DFT results

* NiAl [Pm-3m], adsorbed atomic H on the (110) surface, unreconstructed, with the step along [1-11], on the vicinal (5 4 -1) surface with terraces 10.5 Å wide, one H per 9.9 Å of step, with H in the terrace's middle, bonded to 1 Ni of the terrace: DFT-PBEsol (remark: not checked against measurements; on a coarse k-mesh; may be a saddle) energy above its best site in the terrace's middle (the lower of its 2 distinct values) 0.27 eV, energy above its best site in the terrace's middle (the higher of its 2 distinct values) 0.40 eV